DFT results

ωB97M-V/SMD//B3LYP-D4 predicts that the oxidation of the Ge–Si bond in the SiGe cluster model GeH$_2$(SiH$_3$)-SiH$_3$ by HO$_2$⁻ in water (1 M etchant, +3 explicit H2O, multi-step oxidation) (remark: this method missed its lab check; ωB97M-V's barriers for Ge and SiGe are far above those from measured etch rates) has a gas-phase electronic part of the Gibbs energy barrier at 25 °C of -89.7 kJ/mol, a continuum solvation part of the Gibbs energy barrier at 25 °C of 81.6 kJ/mol, a zero-point part of the Gibbs energy barrier at 25 °C of 3.2 kJ/mol, a thermal enthalpy part of the Gibbs energy barrier at 25 °C of 1.8 kJ/mol and an entropic (-TΔS) part of the Gibbs energy barrier at 25 °C of 47.2 kJ/mol.
RPBE//rev-vdW-DF2 gives cyclo[CCH2CH2CH(O)CHCH2CH2CH] adsorbed on Ru(0001) (remark: the same calculation in rev-vdW-DF2 missed its lab check) a formation energy (against H2O(g), CH4(g) and H2(g)) of 10.00 eV.
LAK on r2SCAN geometries gives an O atom (bonded to 3 In and 1 Ga; 3.27 Å from the defect) at interstitial H (charge +1; as a hydroxyl; nearest metals In at 2.6 Å, In at 2.6 Å, Ga at 2.8 Å, In at 2.8 Å and In at 3.2 Å) in In-Ga-O in the amorphous phase (In:Ga at. ratio 3:1) (remark: such values missed their lab check; a learned potential made the glass; includes a lasting rearrangement of the glass) a quadrupole coupling C_Q of ¹⁷O of -1.92 MHz.
rev-vdW-DF2 gives monolayer H-WTe2 on a polar monolayer of α-In2Se3 (2×2 on √3×√3 cells, rotated by 30°, the polar layer strained to fit, the polar layer's dipole towards H-WTe2, which lies on its fourfold side) (remark: not checked against measurements) a valence band offset (H-WTe2's edge minus the polar layer's) of 0.326 eV, a valence band edge of H-WTe2 relative to the vacuum below the polar layer of -6.179 eV, a conduction band offset (H-WTe2's edge minus the polar layer's) of 0.559 eV and a conduction band edge of H-WTe2 relative to the vacuum below the polar layer of -5.048 eV.
r2SCAN+rVV10 gives the etch step (*O)SiF3 + Cl2(g) → *OCl + SiClF3(g) (Cl2 breaking the last Si-O back bond; once the site has reacted with 1 HF) on (0001)-oriented α-quartz (SiO$_2$) with 9.7 × 10¹⁴ geminal surface hydroxyls per cm² (supercell cross-section 1.44 nm²) (remark: charges from the smooth valence density) a Bader charge of the reacting O atom at the transition state of -1.20 e and a Bader charge of the reacting Si atom at the transition state of 3.22 e.
PBE0-D3(BJ)//ωB97X-D3(BJ) gives dissociative ionization of gaseous Ru(NH$_2$)$_2$ by electron impact to give Ru(NH$_2$) + NH$_2$⁺ + 2 e⁻ (remark: not checked against measurements; a ground state's spin is unsure) a thermochemical threshold energy at 0 K of 14.20 eV.
DD-PBE0 predicts that amorphous In-Sn-Zn oxide (In:Sn:Zn = 3:1:2) (remark: a learned potential made the glass; not checked against measurements; larger cells give narrower gaps) has a theoretical gap with tail states of 2.79 eV.
DFT (r2SCAN) predicts that Cl on O's site in amorphous In-Zn oxide (In:Zn = 1:3) (charge +1, as a chloride ion, with Cl bonded to Zn at 2.34 Å, Zn at 2.44 Å, Zn at 2.53 Å, In at 2.81 Å) (remark: a learned potential made the glass) has a highest harmonic wavenumber of the defect's atoms, with the host held of 256 cm-1 and a Bader charge of that Cl of -0.66 e.
DFT-PBEsol predicts that rutile TiO2 with 1 Ga for Ti and 1 Ta for Ti in 8 formula units (lowest arrangement found, stress-free, space group Cm, the ideal rutile cell's axes a ≤ b) (remark: the same calculation in PBEsol on the r2SCAN+rVV10 structure missed its lab check) has an optical permittivity along a of 6.52, an optical permittivity along b of 6.52 and an optical permittivity along c of 7.63.
ωB97M-V//ωB97X-D3(BJ) predicts that the gas-phase dissociative electron attachment e⁻ + MoCl2(OMe) → MoCl2⁻ + OCH3 (remark: not checked against measurements) has a thermochemical threshold energy at 0 K of 1.43 eV.
r2SCAN+rVV10//rev-vdW-DF2 gives SiH$_2$F$_2$ adsorbed on Si-terminated t-MoSi$_2$(112) (remark: the same calculation in rev-vdW-DF2 missed its lab check) an adsorption energy (negative if bound) of -0.27 eV and a formation energy (against HF(g), SiH4(g) and H2(g)) of -2.87 eV.
PBEsol on HSE06 geometries gives a Fe dopant on a Zr site (FeZr) in m-zirconia (charge -1, spin 5/2, about C1 symmetry, nucleus: Zr with 7 O at 2.03 to 2.31 Å, 3.83 Å from the atom with the most spin) (remark: hardly checked against measurements for such a metal; the isotropic part lacks core polarization) an axial ⁹¹Zr hyperfine coupling b (A∥ = a + 2b) of -0.52 MHz.